Simulation summary

a-InGaZnO₄ cooled at a rate of 270 × 10¹² K/s, O atom (bonded to 1 In, 1 Ga and 1 Zn; 3.67 Å from the defect) at interstitial H (charge -1; as a hydroxyl; nearest metals Ga at 2.4 Å, In at 2.5 Å, Zn at 2.5 Å, In at 2.8 Å and In at 2.8 Å) by HSE06 on r2SCAN geometries (remark: such values missed their lab check; a learned potential made the glass; metals trap two of the electrons, and in HSE06 such forms are almost never as stable as charge +1; includes a lasting rearrangement of the glass) → C_Q(¹⁷O) 5.91 MHz